{"formula": "cubic ZnIr2Ti3C", "sg": "Fd-3m", "xc": "GGA-PBEsol", "net magnetic moment [μB per atom]": 0.00}
{"formula": "rhombohedral Nb3BN", "sg": "R-3", "xc": "r2SCAN meta-GGA", "formation energy [eV per atom]": -0.79}
{"formula": "rhombohedral InGeSe3", "sg": "R-3", "case": "carriers: electrons", "xc": "HSE06 hybrid DFT", "least vertical distance from the electrons' band to the next, near its edge, in HSE06, up to 5 eV [eV]": 1.12, "limited density-of-states mass of the electrons in HSE06 [mₑ]": 0.15}
{"formula": "orthorhombic Ga2InCd3As3S3", "sg": "Pmm2", "xc": "r2SCAN meta-GGA", "theoretical least direct gap [eV]": 0.51}
{"formula": "trigonal SnInBiGeTe6", "sg": "P-3", "case": "temperature: 300", "xc": "r²SCAN+rVV10", "lattice thermal conductivity along c at 300 K by the Boltzmann equation in r2SCAN [W/(m K)]": 0.61}
{"formula": "FeAlN2", "sg": "P-4m2", "case": "(102) surface", "xc": "r2SCAN meta-GGA", "remark": "may be polar", "surface energy [J/m²]": 2.31}
{"formula": "cubic TcRaO3", "sg": "Pm-3m", "xc": "r2SCAN meta-GGA", "theoretical band gap [eV]": 1.37}
{"formula": "SrNbO3", "sg": "I4/mcm", "xc": "r2SCAN meta-GGA", "least plasma energy over polarisations [eV]": 4.65, "ratio of the second-greatest to the greatest of the three principal plasma energies": 0.97, "share of sunlight that a flat surface absorbs [%]": 37, "transmittance of daylight through a film 10 nm thick [%]": 96, "plasmonic quality −ε1/ε2 at 633 nm": 3.09, "reflectance at 633 nm [%]": 74}
{"formula": "cubic SnSc4Sb3", "sg": "Pm-3m", "xc": "r²SCAN+rVV10", "net magnetic moment [μB per atom]": 0.00}
{"formula": "monoclinic In8Zn2Ag7Eu2", "sg": "C2/m", "xc": "r2SCAN meta-GGA", "shear modulus [GPa]": 27, "Young's modulus [GPa]": 72}
{"formula": "tetragonal HfCeO4", "sg": "I4_1/a", "xc": "HSE06 hybrid DFT", "theoretical least direct gap [eV]": 3.59}
{"formula": "triclinic MoWCuO7", "sg": "P-1", "xc": "r2SCAN meta-GGA", "remark": "without LO-TO splitting", "highest zone-center phonon frequency [cm⁻¹]": 1021}
{"formula": "CuBe2", "sg": "I4/mmm", "case": "(110) surface", "xc": "r2SCAN meta-GGA", "work function [eV]": 5.23}
{"formula": "rhombohedral Ta5Bi3K8O24", "sg": "R3m", "xc": "HSE06 hybrid DFT", "volume [Å³ per atom]": 13.2}
{"formula": "tetragonal Ga3Mg5(211)", "sg": "I4/mcm", "xc": "r2SCAN meta-GGA", "work function [eV]": 3.91}
{"formula": "orthorhombic NbCaO2F", "sg": "Pbcm", "xc": "r2SCAN meta-GGA", "shear modulus [GPa]": 71.1, "Young's modulus [GPa]": 181}
{"formula": "rhombohedral Bi2GeS4(0001)", "sg": "R-3m", "xc": "r²SCAN+rVV10", "ionization potential [eV]": 6.25}
{"formula": "trigonal In3O2", "sg": "P-3m1", "case": "wavelength: 633, thickness: 10", "xc": "GGA-PBEsol", "least plasma energy over polarisations [eV]": 2.62, "ratio of the second-greatest to the greatest of the three principal plasma energies": 1, "width of the clear window above the lowest plasmon [eV]": 0.00, "reflectance at 633 nm [%]": 76, "plasmonic quality −ε1/ε2 at 633 nm": 2.04, "lightness L*": 86}
{"formula": "In2Te5(I)", "xc": "HSE06 hybrid DFT", "theoretical band gap [eV]": 1.33}
{"formula": "Re2B", "sg": "P63/mmc", "xc": "r²SCAN+rVV10", "density [g/cm³]": 17.83, "energy above competing phases [meV/atom]": 50, "cohesive energy [eV/atom]": 7.51, "states at Fermi level [per eV per atom]": 0.52}
{"formula": "rhombohedral SnGeTeSe", "sg": "R3m", "case": "temperature: 300", "xc": "r²SCAN+rVV10", "lattice thermal conductivity in its best direction at 300 K by the Boltzmann equation in r2SCAN [W/(m K)]": 2.38, "mean lattice thermal conductivity with one isotope of each element at 300 K by the Boltzmann equation in r2SCAN [W/(m K)]": 2.04, "share of the heat-carrying phonons' scattering that is by four-phonon collisions at 300 K by the Boltzmann equation in r2SCAN [%]": 13.4, "free path beyond which half of the heat is carried at 300 K by the Boltzmann equation in r2SCAN [nm]": 9.3, "lattice thermal conductivity along a at 300 K by the Boltzmann equation in r2SCAN [W/(m K)]": 2.38, "lattice thermal conductivity along b at 300 K by the Boltzmann equation in r2SCAN [W/(m K)]": 2.38}
{"formula": "triclinic MgTe8", "sg": "P1", "xc": "r²SCAN+rVV10", "volume [Å³ per atom]": 33.3}
{"formula": "MnTcN", "sg": "P63mc", "xc": "r2SCAN meta-GGA", "largest atomic moment [μB]": 3.18, "magnetisation [T]": 0.00, "lead of parallel spins over the best other order [meV per magnetic atom]": -292}
{"formula": "Mg7CrS8", "sg": "I4/mmm", "xc": "HSE06 hybrid DFT", "theoretical band gap [eV]": 1.79}